Calculated properties

[r2SCAN ΔSCF] a-In–Ga–Zn–O with cation ratio In:Ga:Zn = 1:3:6, metal atom (of those within 4 Å) whose 1s level changes most at an O vacancy (charge +2) (remark: not checked against measurements; a learned potential made the glass; some sites aren't minima in HSE06; some sites include a lasting rearrangement of the glass): dispersion (1 s.d.) of zinc 2p core-level shifts among the 24 such sites occupied by zinc = 0.41 eV